Computed values

DFT-PBEsol run on LiGa3 (space group Cmmm), on the lattice of ZnGa3 finished: average nearest-neighbor distance = 2.816 Å, average nearest-neighbor distance at the 12-coordinate Li site = 2.880 Å
BEEF-vdW run on In3AgSb3 (space group I4mm), pressure: 6 GPa finished: V/N = 24 Å^3/atom
OFR2 run on FeRuSr2Se6 (space group C2/m) (remark: not the ground state) finished: calculated bandgap energy = 0.0 eV
rMS-RPBEl run on MnFe2Pd2Ni7 (space group Pmm2) finished: electronic DOS in a window of about ±0.4 eV centered on the Fermi energy = 0.621 states/eV per atom, spin polarization near EF = -47.87 %, max. atomic spin moment ms = 3.629 μB